## PtCrSnO₆ in P4₂nm, absolute temperature 600 K
DFT (r2SCAN) results
frequency ω at which the normalized cumulative κL reaches 50%: 79 1/cm
frequency ω at which the normalized cumulative κL reaches 90%: 166 1/cm

## langasite-type BTGS, absolute temperature 600 K
DFT (r2SCAN) results
frequency ω at which the normalized cumulative κL reaches 50%: 45 1/cm
frequency ω at which the normalized cumulative κL reaches 90%: 170 1/cm

## AgSb₅O₁₃ in Cmcm, absolute temperature 600 K
DFT (r2SCAN) results
frequency ω at which the normalized cumulative κL reaches 50%: 101 1/cm
frequency ω at which the normalized cumulative κL reaches 90%: 315 1/cm

## Cs₂LiAsO₄ in Cmc2₁, absolute temperature 300 K
DFT (r2SCAN) results
frequency ω at which the normalized cumulative κL reaches 50%: 32 1/cm
frequency ω at which the normalized cumulative κL reaches 90%: 119 1/cm